[rev-vdW-DF2 with HSE06 band edges] AlAs, chlorine at the arsenic position, using elemental reference phases for the atomic chemical potentials (remark: not checked against measurements): defect formation energy with E_F halfway between the VBM and CBM = 0.74 eV, favored charge state for the Fermi level at the gap center = 2 e
[r2SCAN with HSE06 band edges] t-O2Zr, arsenic at the zirconium position, using elemental reference phases for the atomic chemical potentials (remark: not checked against measurements): defect formation energy with E_F halfway between the VBM and CBM = 7.84 eV, favored charge state for the Fermi level at the gap center = 1 e
[rev-vdW-DF2 with HSE06 band edges] orthorhombic HfO4Zr (Cmmm), carbon at the hafnium position, using elemental reference phases for the atomic chemical potentials (remark: not checked against measurements): defect formation energy with E_F halfway between the VBM and CBM = 9.29 eV, favored charge state for the Fermi level at the gap center = 0.00 e
[HSE06] zinc blende CdS, erbium at the cadmium position, using elemental reference phases for the atomic chemical potentials (remark: the guest's 4f shell is frozen; not checked against measurements): defect formation energy with E_F halfway between the VBM and CBM = -3.38 eV, favored charge state for the Fermi level at the gap center = 1 e, formation energy (charge +1, Fermi level at VBM) = -4.43 eV